Computed values

| Compound | Symmetry | Case | Method | Remark | Result |
|---|---|---|---|---|---|
| CoNi₂Cu₂ intermetallic | R3m, #160 | under biaxial strain of -0.75% in the (0001) plane | r²SCAN | - | density of states within about 0.2 eV of the Fermi level 0.786 states/eV per atom; spin polarisation near the Fermi level -59.36 %; largest spin moment on one atom 1.985 μB; energy relative to the unstrained cell 1.692 meV/atom; mean in-plane stress, positive in tension -3.383 GPa |
| NiCuAl₂ intermetallic | P4/mmm, #123 | under biaxial strain of +4.5% in the (001) plane | PBE | - | density of states within about 0.2 eV of the Fermi level 0.273 states/eV per atom; mean Fermi velocity 8.695 10⁵ m/s; energy relative to the unstrained cell 20.45 meV/atom; mean in-plane stress, positive in tension 6.069 GPa |
| TiMoSi2 | P21/m | -2.4% uniaxial strain along [001] | PBE | - | density of states within about 0.2 eV of the Fermi level 0.448 states/eV per atom |
| terbium nitride (TbN) | Fm3̄m, #225 | under uniaxial strain of +1.6% in the [111] direction | revTPSS | doubtful | density of states within about 0.2 eV of the Fermi level 0.629 states/eV per atom; spin polarisation near the Fermi level -86.00 % |